Crystal  Symmetry  Case  Functional  Remark  Average volume per atom [Å³ per atom]
Mg5Zn2Se3Te4  R3m  -  HSE06  -  29
Sr4Sn3Si  Pmm2  -  optPBE-vdW  -  33
CdHg2Te3  P-3m1  -  r²SCAN  -  28
HgZn7S6Se2  P3m1  -  PBEsol  -  21
Ca2RuCu3O6  C2/m  -  r²SCAN  -  14
Ga5P3As2  C2  -  r²SCAN  -  21
CaPt2ZnGe  P4/nmm  -  r²SCAN  -  18
HfTi3Se8  C2/m  at 0.5 GPa  GFN1-xTB (tight binding)  doubtful: it relaxed to a cell whose proportions differ from the given one's by over 8%  20
Ga4NAs3  P3m1  -  GFN1-xTB (tight binding)  -  21
ZnPbHg6S8  Pm  -  PET-OMAD-S (machine-learned potential)  -  25
In3Al2As2Sb3  Cm  +2% biaxial strain in the (001) plane  HSE06  -  31
Pt8SbP2  C2/m  -  LDA  -  16